Simulation summary

[DD-RSH-CAM with spin-orbit coupling] NbVO5 in Pnma, orthorhombic: calculated bandgap energy = 4.58 eV
[r²SCAN] Sc4PSe3 in Cmmm: D_calc = 4.64 g/cc, energy relative to competing phases = 7 meV atom⁻¹, cohesive energy Ec = 5.23 eV/atom, Fermi-level density of states = 0.47 per eV per atom
[derived from AMSET without the carriers' screening of phonons (r²SCAN's bands fitted to HSE06's, with spin-orbit coupling), and from the phonons' Boltzmann equation (r²SCAN+D4)] Bi4Te3S3 in R3m, rhombohedral: ZT_max (p-type, T = 600 K, κph scaled from 300 K) = 0.125
[r²SCAN] RbPd2Se3 in P-3m1, trigonal: bulk modulus B = 25 GPa
[r²SCAN+rVV10] La2NiZn in P21/m, monoclinic: bulk modulus B = 37 GPa
[Boltzmann equation in r²SCAN, with Hf's mass set to 47.9] Hf3SnO8 in P2, monoclinic, temperature: 300, grain: 20, mass of: Hf, mass: 47.9: κl,avg (T = 300 K, grain size 20 nm, BTE/r2SCAN, mass of one species altered) = 4.85 W/mK
[r²SCAN] olivine-type Mn2SiS4 in Pnma, orthorhombic: Λ at κ_cum/κL = 0.5 (r2SCAN phonon BTE, 300 K) = 35.2 nm, four-phonon contribution to the total scattering rate of heat-carrying phonons at room temperature (BTE, r2SCAN) = 8.0 %
[HSE06] BiMg2InN4 in Pmn21, orthorhombic: BTE-calculated a-axis lattice thermal conductivity κL at room temperature at the HSE06 level = 58.66 W/mK, bb component of the lattice thermal conductivity tensor at room temperature (BTE with HSE06 force constants) = 34.66 W/mK, lattice thermal conductivity along the c axis at room temperature (BTE, HSE06) = 41.41 W/mK, MFP below which phonons contribute 50% of κ_lat at room temperature (HSE06, BTE) = 306.0 nm, average lattice thermal conductivity without isotope scattering at room temperature from the Boltzmann transport equation using HSE06 = 45.83 W/mK, Γ_4ph/Γ_total of heat-carrying modes (300 K, BTE, HSE06) = 4.0 %
[r²SCAN+U] Ni2GeO4 in Fd-3m: D_calc = 6.03 g/cc, energy relative to competing phases = -49 meV atom⁻¹
[r²SCAN] CuGaGeS4 in I-4, tetragonal: D_calc = 3.95 g/cc, energy relative to competing phases = 16 meV atom⁻¹, cohesive energy Ec = 3.75 eV/atom; vs measured: CuGaGeS4 (tetragonal): density = 3.88 g/cm³ (calculated from lattice parameters, X-ray)
[DD-r²SCANH with spin-orbit coupling] Ga5As3Se3 in Pmm2, orthorhombic: difference between the lowest direct and fundamental band gaps (E_dir − Eg) in DD-r2SCANH = 0.00 eV
[r²SCAN+rVV10] tetragonal TlS (110) surface in I4/mcm, tetragonal: surface formation energy = 0.31 J/m2